{"compound": "reaction Ru(EtCp)(dmpd)* + H* → Ru(EtCp)* + Hdmpd* on Ru(10-15)", "system": "Hdmpd: 2,4-dimethyl-1,3-pentadiene, dmpd: 2,4-dimethylpentadienyl", "method": "r2SCAN+rVV10//rev-vdW-DF2", "remark": "the same calculation in rev-vdW-DF2 missed its lab check; the barrier may be far too high, as the path may not begin at the reactant's lowest pose; only an estimate, as no saddle converged", "ΔE‡ from the separately adsorbed reactants [eV]": 1.86}
{"compound": "the reaction MoO2Cl2* + BH2* → MoO2Cl* + BH2Cl* on Mo(111)", "method": "RPBE//rev-vdW-DF2", "remark": "the saddle has no imaginary mode on a rigid slab; the barrier may be too low, as DFT didn't follow the whole path; the saddle is mainly another motion than the bond's breaking", "ΔE‡ from the separately adsorbed reactants [eV]": 1.51}
{"compound": "elementary step CH₂CHCHCO* + O* → CHCHCHCO* + OH* on Rh(211)", "method": "rev-vdW-DF2", "remark": "this method missed its lab check", "ΔE‡ from the separately adsorbed reactants [eV]": 1.25}